Simulation summary

When Sr2Au3In4Sn [P-4m2] is calculated with DFT (r2SCAN), the permittivity at 633 nm (ε1) is -9.1 and the permittivity at 633 nm (ε2) is 16.
When trigonal AlNi4ZnZr2 [P-3m1] is calculated with DFT (r2SCAN), the mean Bader basin volume (Zr) is 13.7 Å³, the mean Bader basin volume (Ni) is 16.5 Å³, the mean Bader basin volume (Zn) is 13.7 Å³ and the mean Bader basin volume (Al) is 8.0 Å³.
We ran r2SCAN shifted to the HSE06 gap on monoclinic AuF6Pt [C2/c] and found that its theoretical onset above band gap is 0.00 eV, its onset of direct absorption at 10 per μm is 2.04 eV and its efficiency of an ideal solar cell 0.5 μm thick by direct absorption is 22.6 %.
When tetragonal F5NaORb2Ti [I4mm] is calculated with DFT (r2SCAN), the electrons per atom (filled shells, Rb 4p) is 6.0, the band centre from the valence band top (filled shells, Rb 4p) is -7.70 eV, the electrons per atom (filled shells, Ti 3d) is 1.9, the band centre from the valence band top (filled shells, Ti 3d) is -2.44 eV, the electrons per atom (filled shells, O 2p) is 4.8 and the band centre from the valence band top (filled shells, O 2p) is -0.38 eV.
When rhombohedral BiInMg2O6 [R3] is calculated with DFT (r2SCAN), the elastic constant (C15) is 0.6 GPa.
When orthorhombic BaBiO6SrY [P222] is calculated with DFT (r2SCAN), the energy above hull is 18 meV/atom, the cohesive energy is 5.38 eV/atom, the density is 6.66 g/cm³ and the formation energy with spin-orbit coupling is -2.607 eV/atom.
We ran r2SCAN+U on triclinic CdMn2O14P4 [P-1] and found that its nearest neighbours (P–O) is 1.49 Å, its nearest neighbours (Mn–O) is 1.87 Å and its nearest neighbours (Cd–O) is 2.29 Å.
When Li3NdTb2Se6 [C2/m] is calculated with DFT (r2SCAN), the electron density of states mass is 1.1 m_e, the effective density of conduction states at 300 K is 3e+19 per cm³, the distance to the next conduction band is 0.53 eV, the hole mass is 0.76 m_e, the hole density of states mass is 1.8 m_e and the effective density of valence states at 300 K is 6.2e+19 per cm³.
We ran DFT (r2SCAN) on tetragonal NiPt2Rh [P4/mmm] and found that its absorption of a small sphere in water (400 to 700 nm) is 9.7 μm²/μm³ and its absorption of a small sphere in water (700 to 1350 nm) is 2.1 μm²/μm³.
We ran DFT (r2SCAN) on tetragonal Pd8Te [I4/mmm] and found that its reflectance (450 nm) is 59 %, its reflectance (550 nm) is 67 %, its reflectance (633 nm) is 70 % and its reflectance (650 nm) is 71 %.
We ran r2SCAN+rVV10 on triclinic C12H16Cl3N8Rh [P-1] and found that its mean Bader basin volume (Rh) is 12.3 Å³, its mean Bader basin volume (C) is 11.2 Å³, its mean Bader basin volume (N) is 11.5 Å³, its mean Bader basin volume (H) is 5.2 Å³ and its mean Bader basin volume (Cl) is 31.5 Å³.
We ran DFT (r2SCAN) on tetragonal AsCdCeN [P4/nmm] and found that its r2SCAN gap without the coupling is 0.30 eV.
We ran r2SCAN shifted to the HSE06 gap on monoclinic potassium heptafluoroprotactinate(V) (K2PaF7) [C2/c] and found that its refractive index at 589 nm (at 6° from c) is 1.53, its refractive index at 589 nm (along b) is 1.57 and its refractive index at 589 nm (nearly perpendicular to the bc plane) is 1.57.
We ran DFT (r2SCAN) on cubic La4MgPd [F-43m] and found that its electrons per atom (filled shells, La 5d) is 2.3, its band centre from the Fermi level (filled shells, La 5d) is -1.18 eV, its electrons per atom (filled shells, La 4f) is 0.1, its band centre from the Fermi level (filled shells, La 4f) is -1.26 eV, its electrons per atom (filled shells, Pd 4d) is 9.1 and its band centre from the Fermi level (filled shells, Pd 4d) is -3.69 eV.
When tetragonal Ca3In2Mg [P4/mmm] is calculated with DFT (r2SCAN), the formation energy is -0.42 eV per atom.
When monoclinic FeMoO8Sr4 [C2/m] is calculated with r2SCAN+U shifted to the HSE06 gap, the refractive index at 589 nm (at 3° from b) is 2.24, the refractive index at 589 nm (at 45° from a) is 2.28 and the refractive index at 589 nm (at 44° from c) is 2.59.